Calculated properties

With HISS, we obtain for a Si dangling bond (backed by three O) with added H near the interface of SiO2 on Si(001) (model 2) (depth in a-SiO2 = 2.6 Å, relative to interface 1) (remark: one site in one model; a lower structure may be missing; the same calculation in HSE06 missed its lab check) a binding energy (positive if bound) relative to a free H atom (charge 0 before and after) of 4.32 eV, a binding energy (positive if bound) relative to a free H atom (Fermi level at mid-gap of Si) of 4.32 eV and a binding energy (positive if bound) relative to a free H atom (Fermi level at the CBM of Si) of 4.32 eV. With HISS, we obtain for an O vacancy with added H near the interface of orthorhombic Hf0.5Zr0.5O2(100) on amorphous SiO2 (0.7 Å deep in the o-phase Hf0.5Zr0.5O2, relative to interface 1) (remark: one site in one model; the passivant doesn't stay bonded at the defect; includes a wider rearrangement of the stack; its depth differs with its charge; not checked against measurements) a binding energy (positive if bound) relative to a free H atom (Fermi level at the VBM of orthorhombic Hf0.5Zr0.5O2) of 6.87 eV and a binding energy (positive if bound) relative to a free H atom (Fermi level at mid-gap of orthorhombic Hf0.5Zr0.5O2) of 3.65 eV.